Si_Ga at the Ga core of the vacancy-type Frank partial dislocation in cubic GaAs (F-43m) (b = 1/3⟨111⟩, ξ = ⟨110⟩, SF plane (111), best core geometry from the search, supercell length 16.0 Å per defect along the line) was studied in HSE06 on r²SCAN geometries (remark: the same calculation in r2SCAN missed its lab check in Si; includes the potential of a charged line, which depends on the cell), where its binding energy to the dislocation (positive if they attract, Fermi level 0.1 eV above the valence band) equals 0.56 eV and its binding energy to the dislocation (positive if they attract, Fermi level 1.22 eV above the valence band) equals 1.18 eV.